* cubic intermetallic Y2CoRu (space group Fm-3m, cubic): r2SCAN with spin–orbit coupling m_orb(Y) for M ∥ [1 1 −1] -0.002 Bohr magnetons, m_orb(Y) for M ∥ [1 −1 0] -0.004 Bohr magnetons